Calculated properties

formula, space group, system, functional, remark, result
bare TiN(100), -, "reaction Ru(EtCp)2 → Ru(EtCp)* + EtCp* (Ru(EtCp)2 = bis(ethylcyclopentadienyl)ruthenium), 1.16 nm² cell", r2SCAN+rVV10, this method missed its lab check on barriers; a structure isn't fully relaxed; its electronic state is in doubt, activation barrier (from the adsorbed state) 2.19 eV
the gas-phase reaction GeMe3(NHEt) → GeHMe3 + HN=CHMe, -, -, ωB97M-V//PBE0-D3(BJ), not checked against measurements, activation enthalpy at 298 K (one step) 302.0 kJ/mol; Gibbs energy of activation at 298 K and 1 bar (one step) 307 kJ/mol; Gibbs energy of activation at 500 K and 1 bar (one step) 308 kJ/mol; Gibbs energy of activation at 700 K and 1 bar (one step) 310 kJ/mol
clean Cu(100), -, "MoF6 adsorbed, 1.01 nm² cell", r2SCAN+rVV10, -, "change in the cell's dipole moment on adsorption (positive if its positive end points outward) -0.68 e Å; change in work function on adsorption 1.16 eV; zero-point correction to the adsorption energy -0.04 eV; harmonic entropy of adsorption (250 °C, 1 bar) -138 J/(mol K)"
"calcium- and hafnium-codoped wurtzite Al0.75Sc0.25N, with 2.08% and 2.08% of cation sites occupied, respectively", -, "stress-free, one quasi-random Al34Sc12HfCaN48 cell", r2SCAN+rVV10, -, effective coordination number of Hf 4.0; mean bond length of Hf 2.055 Å; effective coordination number of N 3.8; mean bond length of N 1.936 Å
2H-MoS2, P63/mmc, "Pt on Mo's site, with the pure elements as reservoirs", HSE06, a hybrid suits this metal reservoir poorly; not checked against measurements, formation energy with Fermi level in mid gap 4.92 eV; most stable charge with Fermi level in mid gap -1 e; formation energy with Fermi level at valence band top (charge 0) 5.00 eV; formation energy with Fermi level at valence band top (charge -1) 5.65 eV; formation energy with Fermi level at valence band top (charge -2) 7.04 eV
wet-etch step in which HF in water breaks the Si-O bond of the SiO2 cluster model Si(OSiH3)(OH)F-OSiH3, -, "3 further explicit waters, etchant at 1 mol/L, an alternative to the lowest path found, associative path", ωB97M-V/SMD//B3LYP-D4, this method missed its lab check, Gibbs energy barrier at 25 °C (largest rise from the reactants or any minimum reached first) 44.7 kJ/mol
amorphous SiO2 with 4.1 OH per nm², -, "reaction O-H* + RuCp2 → O-Ru(C5H5)* + CpH (RuCp2 = bis(cyclopentadienyl)ruthenium) at a full inhibitor layer of butylphosphonic acid (bound by BuPO3H2 + OH* → PC4H10O3* + H2O; 3.4 per nm²), less one molecule per cell,, 1.45 nm² cell", HSE06-D3(BJ)//r2SCAN+rVV10, not checked against measurements; an unconfirmed saddle; one patch of a glass that a learned potential made; the slab has a lower form, "transition-state energy (relative to the separated reactants) 1.59 eV; activation barrier (from the adsorbed state) 2.57 eV; shift of the transition-state energy by the inhibitor (inhibited less uninhibited surface, each at its best site) 0.82 eV"
"loss of one Br atom from adsorbed TaBr4 to the surface, forming TaBr3* and Br*, on Si-terminated TaSi2(10-12)", -, -, harmonic transition-state theory on optB88-vdW//rev-vdW-DF2, the same calculation in rev-vdW-DF2 missed its lab check on barriers; the surface itself rearranges, "log10 of the backward rate constant in s⁻¹ (300 °C, per site at unit coverages) 7.1"
"tetragonal Hf0.5Zr0.5O2:Ti (P42/nmc, Ti at 6.25% of cations)", -, "clamped to the polar phase's (001) plane at -2% biaxial strain, in its own lowest orientation, one quasi-random Hf15Zr15Ti2O64 cell", HSE06 on r2SCAN+rVV10 geometries, not checked against measurements, computed band gap (counting any defect levels) 5.11 eV
gas-phase reaction WCl5 + B(OH)(OSiH3)2 → W(OB(OSiH3)2)Cl4 + HCl, -, second reactant: a molecular model of boron's hydroxyl; surface modeled: silica, r2SCAN-D4//ωB97X-D3(BJ), not checked against measurements; strong spin-orbit coupling is left out, reaction enthalpy at 298 K -14.9 kJ/mol
near-interface hydrogen interstitial in Al2O3/4H-SiC(0001), -, "4.9 Å into the amorphous Al2O3 from interface 1, the Si face, (0001), of 4H-SiC against Al2O3, bonded to 1 O at charge +1, bonded to 2 Al at charge -1", HSE06, one site in one model, "net spin moment (charge state +1) 0.00 μB; length of the H atom's shortest bond, to O (charge state +1) 0.965 Å; intrinsic atomic orbital (IAO) charge of the H atom (charge state +1) 0.38 e"
zinc-blende Si0.5Ge0.5, "F-43m, #216", "vacancy–F defect pair (V_Ge–F_i), an ordered alloy, net spin 0 μB at charge +1 and 1 μB at charge 0", r2SCAN, the same atoms are lower as another defect; one charge is never the lowest (negative U); one charge would lose its carrier to a band; such values missed their lab check, "relaxation energy (charge +1, from the geometry of charge 0) 0.11 eV; Huang Rhys factor (charge +1, from the geometry of charge 0) 9.0; effective phonon energy (charge +1, along the +1/0 configuration coordinate) 12 meV; relaxation energy (charge 0, from the geometry of charge +1) 0.13 eV; Huang Rhys factor (charge 0, from the geometry of charge +1) 9.8; effective phonon energy (charge 0, along the +1/0 configuration coordinate) 13 meV"
corundum (Al2O3), -, "Hf–H defect pair (Hf_Al–H_i), charge 0, atom: Al with 1 H at 1.77 Å and 6 O at 1.88 to 2.06 Å, 1.8 Å from the defect", HSE06 ΔSCF on r2SCAN geometries, "such values missed their lab check, which had only other elements", core-level Al 2p binding-energy shift (relative to the perfect crystal) 0.14 eV
amorphous InGaZnO_x (In/Ga/Zn molar ratio 2/1/1), -, "O atom (bonded to 2 In, 1 Ga and 1 Zn; to 1 In, 1 Ga and 1 Zn without the defect; 2.95 Å from the defect) at an O vacancy holding one H (charge -1; as H on metal; the missing O was bonded to 1 In, 1 Ga and 2 Zn; nearest metals In at 1.8 Å, Zn at 2.0 Å, Zn at 2.3 Å, Ga at 2.7 Å and Ga at 3.5 Å)", r2SCAN, "such values missed their lab check; a learned potential made the glass; it may ionize in a larger cell; metals trap two of the electrons, and in HSE06 such forms are almost never as stable as charge +1", quadrupole coupling C_Q of ¹⁷O 2.87 MHz; field-gradient asymmetry η 0.54
the reaction AlH3(N(CH3)3)* → AlH3* + N(CH3)3* on Al-terminated θ-CuAl2(001) precovered with 8.2 Cl per nm², -, 1.46 nm² cell, harmonic transition-state theory on optB88-vdW//rev-vdW-DF2, "the same calculation in rev-vdW-DF2 missed its lab check on clean surfaces' barriers; the surface itself rearranges; no saddle, and the path may rise further; may be too fast, as any rise to the separated fragments isn't counted", log10 of the forward rate constant in s⁻¹ (200 °C) -1.2; log10 of the forward rate constant in s⁻¹ (300 °C) 1.5; log10 of the forward rate constant in s⁻¹ (400 °C) 3.4
InGaZnO4, P2/m, "N on O's site, with its cations ordered, on the O site with 3 In + 1 Zn neighbours at a mean 2.12 Å, net spin 1 μB at charge +4 and 2 μB at charge +3, in a metastable form at charge +3", r2SCAN, it has rearranged away from the named sites; one charge is never the lowest (negative U); an unsure charge correction; this method missed its lab check, transition level above valence band (+4/+3) 1.42 eV; transition level below conduction band (+4/+3) 0.38 eV
vacuum-separated HfO2 (110) slab containing 6 cation planes and constructed from the tetragonal structure (space group P42/nmc), -, "indexed on a 3.6 × 3.6 × 5.2 Å cell, at -1.5% biaxial strain, bare", r2SCAN+rVV10, not checked against measurements; it may have no barrier to the lower form; only metastable, "mean cation Bader charge in cation layer 1 (counted from the surface, mean of both faces) 2.59 e; mean cation Bader charge in cation layer 2 (counted from the surface, mean of both faces) 2.66 e; mean cation Bader charge in cation layer 3 (counted from the surface, mean of both faces) 2.66 e"
Si–N bond-breaking reaction of Si(OH)3-N(SiH3)2 (a cluster representing silicon nitride) with HF and H3PO4 in water, -, "3 further explicit waters, etchant at 1 mol/L, its parts already together, associative path", LC-ωPBE-D3(BJ)/SMD//B3LYP-D4, this method missed its lab check; ωB97M-V's Si-N barriers are far below those from measured etch rates, "Gibbs energy barrier at 25 °C (largest rise from the reactants or any minimum reached first) 59.3 kJ/mol; log10 of the Eyring rate per bond in s⁻¹ (25 °C, 1 mol/L of preassociated etchant) 2.4"
Ge, "Fd-3m, #227", "undissociated 60° dislocation, Burgers vector 1/2⟨110⟩, line along ⟨110⟩, glide plane (111), core structure: shuffle set, reconstructed, split or spread over 6 Å, dipole array with cores 18 Å apart", HSE06 on r2SCAN geometries, "this method missed its lab check; the cell has little or no gap, so it may not be converged; an electronic state is unsure", highest filled level above the bulk valence band (with a bulk gap of 0.77 eV) 0.15 eV; lowest empty level above the bulk valence band (with a bulk gap of 0.77 eV) 0.23 eV
gas-phase electron-impact dissociative ionization TiCl3(O2CH) + e⁻ → Cl⁺ + TiCl2(O2CH) + 2e⁻, -, -, ωB97M-V//ωB97X-D3(BJ), not checked against measurements, thermochemical threshold energy at 0 K 16.00 eV
near-interface oxygen vacancy in a-Al2O3/a-SiO2, -, "2.1 Å into the amorphous Al2O3 from interface 1, total charge +1, reaction: H in the O vacancy → the vacancy + H on a nearby anion", r2SCAN, one path at one site in one model; the products have a lower arrangement; not checked against measurements, reverse barrier 0.34 eV; reaction energy (final less initial state) 2.66 eV
4H-SiC, -, "As incorporated on the Si sublattice (As_Si), 4H polytype, quasi-cubic (k) Si site, charge +1", r2SCAN, -, displacement of As from the lattice site 0.01 Å
"Al-substituted rutile TiO2 (8-f.u. supercell, 2 Al_Ti, 1 oxygen vacancy)", -, "lowest arrangement found, (110) film at +1% biaxial strain, space group Cm, the ideal rutile cell's axes a ≤ b, single domain at 0 K and fixed strain", LDA, "the same calculation in r2SCAN+rVV10 missed its lab check; the cell is polar, so this may be a frozen ferroelectric's response; undoped rutile TiO2 comes out much too soft", "permittivity between fields of ±1 MV/cm (normal to the film) 44.4; polarization induced by 1 MV/cm (normal to the film, in the stiffer sense) 3.19 μC/cm²; energy density stored at 1 MV/cm (normal to the film, in the stiffer sense) 1.54 J/cm³"
InP (F-43m) with S on 6.25% of the P sites (1.2×10²¹ cm⁻³), -, "periodic array of neutral dopants, at the undoped r2SCAN+rVV10 lattice, no spin-orbit coupling", r2SCAN, the same calculation in HSE06 missed its lab check, computed change in the band gap on doping (between the host-like band edges) -0.072 eV